Computed values

1. SnB₂TiS₆ (R3̄, #148): PBEsol volume per atom 20 Å3/atom
2. Pt₆ZrSi₄ (P6̄m2, #187): PBEsol volume per atom 15 Å3/atom
3. InY₃O (Pm3̄m, #221): r²SCAN volume per atom 22 Å3/atom
4. Al₄Zn₂Y₂SiGe (Amm2, #38): HSE06 volume per atom 18 Å3/atom